compound & space group & system & method & electron-phonon coupling λ & measured \\
\hline
Nb2SiC & P63/mmc & - & linear response in r²SCAN & 0.37 & - \\
Ga$_2$Ir$_3$Ac & P6/mmm & - & linear response in r²SCAN & 0.79 & - \\
Ga$_3$RuZr$_2$ & Pm & - & linear response in r²SCAN & 0.91 & - \\
Sr2ZnSi3 & Fmmm & - & linear response in r²SCAN & 0.86 & - \\
In$_4$La$_3$Ge & I4/mcm & - & linear response in r²SCAN & 0.72 & - \\
GaPt$_6$Nb & Fm$\bar{3}$m & - & linear response in r²SCAN & 0.23 & - \\
Sc$_5$SiSe$_5$ & C2/m & - & linear response in r²SCAN & 0.17 & - \\
Hf$_4$N$_3$ & I4/mmm & - & linear response in r²SCAN & 0.77 & - \\
CuRh$_2$ & P$\bar{3}$m1 & - & linear response in r²SCAN & 0.29 & - \\
cubic ZrN & - & spin-orbit: if heavy & linear response in r²SCAN & 0.84 & electron–phonon coupling constant = 0.67 \\
Y3Ni6Ga2 & Im-3m & - & linear response in r²SCAN & 0.40 & - \\
Cu3SiSe4 & I-42m & - & linear response in r²SCAN & 0.29 & - \\